Ga$_2$SnZn$_2$ [I4/mmm] by r2SCAN -> bulk modulus K 64 GPa